First-principles data

With CCSD(T)//ωB97X-D3(BJ), we obtain for the gas-phase dissociative ionization e⁻ + C2F5CH=CH2 → CH2CHCF2⁺ + CF3 + 2 e⁻ (parent molecule: 3,3,4,4,4-pentafluoro-1-butene) a thermodynamic threshold energy at 0 K of 11.40 eV. With CCSD(T)//ωB97X-D3(BJ), we obtain for the gas-phase dissociative electron attachment e⁻ + SnEt2Cl → SnEtCl⁻ + C2H5 (remark: not checked against measurements) a thermodynamic threshold energy at 0 K of 0.00 eV. Calculations on the gas-phase ion-pair formation e⁻ + PH2(SMe) → PH2⁻ + SMe⁺ (rearranged) + e⁻ with CCSD(T)//ωB97X-D3(BJ) (remark: not checked against measurements) yield a thermodynamic threshold energy at 0 K of 9.34 eV. With PBE0-D3(BJ)//ωB97X-D3(BJ), we obtain for the gas-phase dissociative electron attachment e⁻ + LaCl2(NEt2) → LaCl2 + NEt2⁻ (remark: not checked against measurements) a thermodynamic threshold energy at 0 K of 3.02 eV. With B2GP-PLYP-D3(BJ)//ωB97X-D3(BJ), we obtain for neutral loss of NiPr2 on electron ionization of gaseous WF5(NiPr2) (products: WF5⁺ + NiPr2 + 2 e⁻) (remark: not checked against measurements) a thermodynamic threshold energy at 0 K of 12.33 eV. With r2SCAN-D4//ωB97X-D3(BJ), we obtain for the gas-phase DEA channel Ru(PF3)5 + e⁻ → Ru(PF3)4⁻ + PF3 (remark: not checked against measurements) a thermodynamic threshold energy at 0 K of -1.05 eV. With PBE0-D3(BJ)//ωB97X-D3(BJ), we obtain for the gas-phase dissociative ionization of Pt(CO)2(py) forming pyridine⁺ and neutral Pt(CO)2 plus 2 e⁻ (py: pyridine) (remark: not checked against measurements) a thermodynamic threshold energy at 0 K of 9.60 eV. With CCSD(T)//ωB97X-D3(BJ), we obtain for the gas-phase dissociative ionization e⁻ + GaCl(NEt2) → GaCl + NEt2⁺ (rearranged) + 2 e⁻ (remark: not checked against measurements) a thermodynamic threshold energy at 0 K of 6.02 eV. With B2GP-PLYP-D3(BJ)//ωB97X-D3(BJ), we obtain for the gas-phase dissociative electron attachment e⁻ + Ti(GeH3)(NMe2)3 → Ti(GeH3)(NMe2)2⁻ + NMe2 (remark: not checked against measurements) a thermodynamic threshold energy at 0 K of 3.16 eV. With ωB97M-V//ωB97X-D3(BJ), we obtain for the gas-phase dissociative ionization e⁻ + BMe2(OPh) → BMe(OPh)⁺ + CH3 + 2 e⁻ (remark: not checked against measurements) a thermodynamic threshold energy at 0 K of 10.09 eV. With PBE0-D3(BJ)//ωB97X-D3(BJ), we obtain for the gas-phase ion-pair formation e⁻ + BCpMe2 → BMe2⁺ + Cp⁻ + e⁻ (remark: not checked against measurements) a thermodynamic threshold energy at 0 K of 7.88 eV. Calculations on the gas-phase dissociative electron attachment e⁻ + GaMe2(SiMe3) → GaMe(SiMe3)⁻ + CH3 with CCSD(T)//ωB97X-D3(BJ) (remark: not checked against measurements) yield a thermodynamic threshold energy at 0 K of 1.96 eV.